{"formula": "formation of tmm* and O* from CH2C(CH2)CH2O* on the (10-15) surface of ruthenium", "case": "tmm: trimethylenemethane", "xc": "harmonic transition-state theory on RPBE//rev-vdW-DF2", "log10 of the forward rate constant in s⁻¹ at 200 °C": 3.7, "log10 of the forward rate constant in s⁻¹ at 300 °C": 5.4, "log10 of the forward rate constant in s⁻¹ at 400 °C": 6.5, "log10 of the reverse rate coefficient in s⁻¹ per surface site at 300 °C, for unit coverages of the reacting species": -4.7}
{"formula": "TiBr2* → TiBr* + Br* on C49 TiSi2(021) (Si-terminated, a < c < b setting)", "xc": "harmonic transition-state theory on RPBE//rev-vdW-DF2", "log10 of the forward rate constant in s⁻¹ at 200 °C": 12.2, "log10 of the forward rate constant in s⁻¹ at 300 °C": 12.2, "log10 of the forward rate constant in s⁻¹ at 400 °C": 12.2, "log10 of the reverse rate coefficient in s⁻¹ per surface site at 300 °C, for unit coverages of the reacting species": 9.3}
{"formula": "dissociation of adsorbed CH2NH2 into adsorbed CHNH2 and H on Mo(110)", "xc": "harmonic transition-state theory on rev-vdW-DF2", "remark": "this method missed its lab check on barriers", "log10 of the forward rate constant in s⁻¹ at 200 °C": 8.3, "log10 of the forward rate constant in s⁻¹ at 300 °C": 9.1, "log10 of the forward rate constant in s⁻¹ at 400 °C": 9.7, "log10 of the reverse rate coefficient in s⁻¹ per surface site at 300 °C, for unit coverages of the reacting species": 5.2}
{"formula": "adsorbed-state conversion of Ti(NH3)I4 into Ti(NH2)(HI)I3 on (100)-oriented TiN with nitrogen/titanium surface termination", "xc": "harmonic transition-state theory on optB88-vdW//rev-vdW-DF2", "remark": "the same calculation in rev-vdW-DF2 missed its lab check on barriers; further bonds break past the saddle", "log10 of the forward rate constant in s⁻¹ at 200 °C": -8.4, "log10 of the forward rate constant in s⁻¹ at 300 °C": -4.6, "log10 of the forward rate constant in s⁻¹ at 400 °C": -1.8}